First-principles data

* TaInMg2O6 [R3, No. 146]: DFT-HSE06 calculated minimum direct energy gap 5.65 eV
* Al3HgLiSi3O12 [P63, No. 173]: DFT-HSE06 calculated minimum direct energy gap 4.26 eV
* NbCr2InTl2Se8 [C2/m, No. 12]: DFT-r2SCAN calculated minimum direct energy gap 0.47 eV
* Ag4AuRu3(SO4)8 [P-1]: DFT-HSE06 calculated minimum direct energy gap 1.39 eV, ρ 4.25 g/cm3, energy relative to competing phases 5 meV atom⁻¹
* Ho2SrTe4 [R-3m, No. 166]: DFT-HSE06 (remark: 4f levels left out) calculated minimum direct energy gap 2.43 eV, calculated energy gap including spin-orbit interaction 1.47 eV
* Ba5PS3 [P2/m, No. 10]: DFT-HSE06 calculated minimum direct energy gap 0.61 eV
* Li4K2O3 [I4/mmm, No. 139]: optB86b-vdW calculated minimum direct energy gap 3.37 eV
* BaTa2O6 [P-31m]: DFT-r2SCAN calculated minimum direct energy gap 4.98 eV; vs measured: BaTa2O6 (tetragonal, P4/mbm): band gap = 3.8 eV